Computed values

RPBE on rescaled rev-vdW-DF2 geometries predicts that interstitially dissolved nitrogen just under the stepped (211) face of rhodium (the most weakly bound atom of an adsorbed layer of 9.9 N atoms/nm² (7 per cell), with the others left on the surface, most stable site 2.15 to 4.3 Å deep) (remark: the same calculation in rev-vdW-DF2 missed its lab check on pure metals; metastable, as a structure with another adatom moved lies lower; reference state: metastable, as a structure with two adatoms bonded lies lower) has a ΔE vs. N(ads) of 0.45 eV.

RPBE on rescaled rev-vdW-DF2 geometries predicts that an interstitial N atom beneath the Pt(111) surface (the most weakly bound atom of an adsorbed layer of 10.6 N atoms/nm² (5 per cell), with the others left on the surface, most stable site up to 2.15 Å deep) (remark: the same calculation in rev-vdW-DF2 missed its lab check on pure metals; reference state: metastable, as a structure with two adatoms bonded lies lower) has a ΔE vs. N(ads) of 0.19 eV.

RPBE on rescaled rev-vdW-DF2 geometries predicts that subsurface N interstitial at the Si-terminated TaSi<sub>2</sub>(10-12) surface (the most weakly bound atom of an adsorbed layer of 4.9 N atoms/nm² (5 per cell), with the others left on the surface, most stable site up to 2.15 Å deep) (remark: the same calculation in rev-vdW-DF2 missed its lab check on pure metals) has a ΔE vs. N(ads) of 0.59 eV.

BEEF-vdW on rescaled rev-vdW-DF2 geometries gives interstitially dissolved nitrogen just under the stepped (10-15) face of ruthenium (the most weakly bound atom of an adsorbed layer of 4.9 N atoms/nm² (5 per cell), with the others left on the surface, most stable site up to 2.15 Å deep) (remark: the same calculation in rev-vdW-DF2 missed its lab check on pure metals) a ΔE vs. N(ads) of 1.23 eV.

rev-vdW-DF2 gives subsurface interstitial N under the Co/Si-terminated CoSi(100) surface (the most weakly bound atom of an adsorbed layer of 5.1 N atoms/nm² (4 per cell), with the others left on the surface, most stable site 2.15 to 4.3 Å deep) (remark: this method missed its lab check on pure metals; reference state: metastable, as a structure with two adatoms bonded lies lower) a ΔE vs. N(ads) of 1.90 eV.

r2SCAN+rVV10 on rescaled rev-vdW-DF2 geometries predicts that subsurface N interstitial at the Sc-terminated ScSi(010) surface (axes c < a < b, the most weakly bound atom of an adsorbed layer of 5.2 N atoms/nm² (3 per cell), with the others left on the surface, most stable site 2.15 to 4.3 Å deep) (remark: the same calculation in rev-vdW-DF2 missed its lab check on pure metals) has a ΔE vs. N(ads) of -0.16 eV.

BEEF-vdW on rescaled rev-vdW-DF2 geometries gives an interstitial N atom beneath the Cu(111) surface (the most weakly bound atom of an adsorbed layer of 9.9 N atoms/nm² (5 per cell), with the others left on the surface, most stable site up to 2.15 Å deep) (remark: the same calculation in rev-vdW-DF2 missed its lab check on pure metals; the layer reconstructs the surface, and other reconstructions may be lower; metastable, as a structure with a displaced host atom lies over 1 eV lower; reference state: metastable, as a structure with two adatoms bonded lies lower) a ΔE vs. N(ads) of -0.89 eV.